Simulation summary

compound & symmetry & case & functional & calculated smallest valence-to-conduction band gap at the same k-point [eV] \\
\hline
rhombohedral Ag$_2$HfWO$_6$ & R$\bar{3}$ & on the lattice of Na2HfWO6 & HSE06 & 3.174 \\